DFT results

H:Si(001)-2×1, reaction SnCl2(g) + H* → SnHCl2* (insertion in a surface bond) at a surface Si atom, simulation box cross-sectional area: 2.36 nm2 | transition-state theory on HSE06-D3(BJ)//r2SCAN+rVV10 with a ωB97M-V cluster correction (remark: not checked against measurements) | log10 of the rate constant of crossing the barrier in s⁻¹ (from the adsorbed state, 800 °C) 5.4 | log10 of the rate constant of crossing the barrier in s⁻¹ (from the adsorbed state, 1000 °C) 6.5
α-cristobalite SiO2(101) with 4.9 single silanols per nm², reaction O-H* + SiMe3Cl → O-SiMe3* + HCl (first ligand exchange), 1.63 nm² cell | transition-state theory on ωB97M-V//r2SCAN+rVV10 (remark: r2SCAN+rVV10 missed its lab check on barriers) | log10 of the rate constant of crossing the barrier in s⁻¹ (from the adsorbed state, 300 °C) 2.3 | log10 of the rate constant of crossing the barrier in s⁻¹ (from the adsorbed state, 400 °C) 3.7
otherwise H-covered Si(110), reaction F* + H* → HF(g) (recombinative desorption) at two bonded surface atoms (Ge-F and Ge-H), 1.25 nm² cell | transition-state theory on RPBE//r2SCAN+rVV10 (remark: r2SCAN+rVV10 missed its lab check on barriers) | log10 of the rate constant of crossing the barrier in s⁻¹ (400 °C) -1.2 | log10 of the rate constant of crossing the barrier in s⁻¹ (600 °C) 2.1 | log10 of the rate constant of crossing the barrier in s⁻¹ (800 °C) 4.2 | log10 of the rate constant of crossing the barrier in s⁻¹ (1000 °C) 5.7